Simulation summary

Task: estimate the r2SCAN meta-GGA result for a D022 TiAl<sub>3</sub>(100) slab (I4/mmm, No. 139) (9.5 Å slab).
Answer: work function 4.40 eV

Task: estimate the r2SCAN meta-GGA result for an anti-ThCr2Si2-type La<sub>2</sub>BiO<sub>2</sub>(101) slab (3.9 Å slab).
Answer: density of states within about 0.2 eV of the Fermi level 0.401 states/eV per atom

Task: estimate the PET-OMat-S (machine-learned potential) result for WV<sub>3</sub>O<sub>8</sub> (Pmm2, No. 25).
Answer: shear modulus (Hill average) 29.30 GPa, Young's modulus (Hill average) 80.29 GPa and Poisson's ratio (Hill average) 0.370

Q: What does PBEsol+D3 give for the N<sub>i</sub><sup>0</sup> defect in α-Si<sub>3</sub>N<sub>4</sub> (P31c, No. 159) (28-site supercell)?
A: The net spin moment of the cell is 1 μB and the largest spin moment on one atom is 0.444 μB.